Computed values

beta-Ga2O3 (C2/m), Be on Ga's site next to Hf on Ga's site, charge +1, spin 1/2, on the Ga site with 4 O at a mean 1.84 Å and the Ga site with 6 O at a mean 2.00 Å, about C1 symmetry, nucleus: Ga with 4 O at 1.83 to 1.88 Å, 3.35 Å from the atom with the most spin by r²SCAN on HSE06 geometries (remark: the isotropic part lacks core polarization; in a test radical the isotropic part was over 25% off the all-electron value) → gallium-69 contact hyperfine constant -7.31 MHz, ⁶⁹Ga anisotropic hyperfine parameter b (A∥ = a + 2b) 0.38 MHz
gallium mononitride (GaN), Ga-site Fe neighboring Ga-site Be (Fe_Ga–Be_Ga), charge 0, spin 3, about C1 symmetry, nucleus: Ga with 4 N at 1.93 to 1.95 Å, 5.52 Å from the atom with the most spin by HSE06 hybrid DFT (remark: a state with opposed spins is lower; not HSE06's ground state; the isotropic part lacks core polarization) → gallium-69 contact hyperfine constant -16.1 MHz, ⁶⁹Ga anisotropic hyperfine parameter b (A∥ = a + 2b) 0.12 MHz
gallium monophosphide (GaP), H interstitial neighboring a missing P atom (H_i–V_P), charge +1, spin 1/2, about Cs symmetry, nucleus: Ga with 4 P at 2.36 to 2.38 Å, 3.87 Å from the atom with the most spin, mean of 2 alike by HSE06 hybrid DFT (remark: this charge is never the stable one; the isotropic part lacks core polarization) → gallium-69 contact hyperfine constant 72.5 MHz, ⁶⁹Ga anisotropic hyperfine parameter b (A∥ = a + 2b) 3.53 MHz
zinc-blende GaAs (F-43m), Zr on Ga's site, charge 0, spin 1/2, about D2 symmetry, nucleus: Ga with 4 As at 2.44 to 2.46 Å, 4.05 Å from the atom with the most spin, mean of 4 alike by r²SCAN on HSE06 geometries (remark: another electronic state than HSE06's; the isotropic part lacks core polarization; in a test radical the isotropic part was over 25% off the all-electron value) → gallium-69 contact hyperfine constant 5.84 MHz, ⁶⁹Ga anisotropic hyperfine parameter b (A∥ = a + 2b) -0.27 MHz